DFT results

When Ca3CoC4 (C2/m) is calculated with PET-OMat-S (machine-learned potential) (remark: doubtful: it relaxed to a cell whose proportions differ from the given one's by over 8%), the volume per atom is 15.5 A^3/atom.

We ran ωB97X on MgHgZn2Se4 (P3m1) (on the lattice of MgHgZn2S4) and found that its calculated E_gap is 6.21 eV.

We ran BEEF-vdW on Lu4SnC2P (P-6m2) and found that its ΔEf is -0.71 eV per atom.

We ran PBEsol on ordered Cd0.25Zn0.75S (R3m) (at 0.5 GPa) (remark: without LO-TO splitting) and found that its highest phonon wavenumber at q = 0 (without LO–TO splitting) is 344 cm-1.